amorphous SiO2 with 4.1 OH per nm², band of the C-C stretch of CH bonded to two C (mixed with the bend of CH bonded to two C; the 3rd highest in wavenumber of 4 such; one mode per cell) at the reacting site after the step O-H* + SiPh(OMe)3 → O-SiPh(OMe)2* + MeOH, 1.5 nm² cell / r²SCAN+rVV10 (remark: such values missed their lab check in r2SCAN+rVV10; one small patch, and a learned potential made the glass; the product may have lower forms) / harmonic frequency ω 1324 cm⁻¹